Calculated properties

According to r²SCAN with HSE06's shift, a-SiCN:H (13 at.% Si, 50 at.% C, 6 at.% N and 31 at.% H, 2.228 g/cc) (remark: a learned potential made the glass; this method failed a lab check: refractive index) has a refractive index at 633 nm of 2.471.

At the r²SCAN with HSE06's shift level, a-Zn₃₀.₅W₈.₂Ga₂.₅O₅₈.₈ (remark: a learned potential made the glass) shows a refractive index at 633 nm of 1.950.

At the r²SCAN with HSE06's shift level, a-SiC₁₁.₅ (3.226 g/cc) (remark: a learned potential made the glass; this method failed a lab check: refractive index) shows a refractive index at 633 nm of 2.628.

At the r²SCAN with HSE06's shift level, (SiO$_2$)$_{0.964}$(La$_2$O$_3$)$_{0.036}$ glass (remark: a learned potential made the glass) shows a refractive index at 633 nm of 1.493.

At the r²SCAN with HSE06's shift level, a-Si₂₂.₄La₁₃.₁O₆₄.₅ (remark: a learned potential made the glass) shows a refractive index at 633 nm of 1.725.

According to r²SCAN with HSE06's shift, amorphous Si50La33B17 oxide (remark: a learned potential made the glass) has a refractive index at 633 nm of 1.703.

At the r²SCAN with HSE06's shift level, a-Zn₃₀.₆W₆.₆Ge₄.₁O₅₈.₇ (remark: a learned potential made the glass) shows a refractive index at 633 nm of 2.007.

According to r²SCAN with HSE06's shift, a-Zn₂₇.₅Ge₁₂.₉In₂.₆O₅₇.₁ (remark: a learned potential made the glass) has a refractive index at 633 nm of 1.962.

According to r²SCAN with HSE06's shift, a-Zn₃₈.₁Al₉.₅O₅₂.₄ (remark: a learned potential made the glass) has a refractive index at 633 nm of 1.928.

According to r²SCAN with HSE06's shift, amorphous In69Zn22Sn9 oxide (remark: a learned potential made the glass) has a refractive index at 633 nm of 2.133.

According to r²SCAN with HSE06's shift, a-In₂₀.₆Sn₉.₅Ga₈O₆₁.₉ (remark: a learned potential made the glass) has a refractive index at 633 nm of 2.067.

At the r²SCAN with HSE06's shift level, amorphous Si50La35B15 oxynitride with 30% N (remark: a learned potential made the glass) shows a refractive index at 633 nm of 1.899.

According to r²SCAN with HSE06's shift, a-Zn₂₂Sn₁₈.₇O₅₉.₃ (remark: a learned potential made the glass) has a refractive index at 633 nm of 2.074.

According to r²SCAN with HSE06's shift, a-Zn₂₅Ge₉.₆Hf₇.₁O₅₈.₃ (remark: a learned potential made the glass) has a refractive index at 633 nm of 1.957.

According to r²SCAN with HSE06's shift, a-SiC₀.₂₅₅N₀.₅₆₄ (2.762 g/cc) (remark: a learned potential made the glass; this method failed a lab check: refractive index) has a refractive index at 633 nm of 2.899.

At the r²SCAN with HSE06's shift level, amorphous H45B27N23C5 at 1.897 g/cm³ (remark: a learned potential made the glass; this method failed a lab check: refractive index) shows a refractive index at 633 nm of 1.931.